DFT results

Compound, Case, Theory, Remark, "Adsorption energy of the intact molecule, negative when bound [eV]"
non-crystalline Al2O3 with 7.2 surface OH groups per square nanometer, "MoCl5 adsorbed on a full inhibitor layer of benzoic acid (bound by PhCOOH + OH* → C7H5O2* + H2O; 4.5 per nm²), less one molecule per cell,, 1.11 nm² cell", r2SCAN+rVV10, not checked against measurements; one patch of a glass that a learned potential made; the slab has a lower form, -0.77